gas-phase MnBr(CO)4 fragmentation yielding MnBr(CO)3 and CO by ωB97M-V//ωB97X-D3(BJ) (remark: not checked against measurements) -> bond dissociation energy at 0 K 0.95 eV